MoCoNiSi6 [I4mm] by PBEsol -> ρ 5.178 g cm⁻³, average nearest-neighbor distance ⟨dNN⟩ 2.320 angstrom, unit-cell edge length a 3.616 angstrom, lattice parameter c 18.74 angstrom, mean distance d_avg of the 8 nearest atoms from the Mo site 2.588 angstrom
Rh2Si2Th [I4/mmm, tetragonal], +2.4% biaxial strain parallel to (100) by PBEsol+SOC -> near-Fermi-level density of states (DOS, window half-width ≈ 0.2 eV) 0.545 states/eV per atom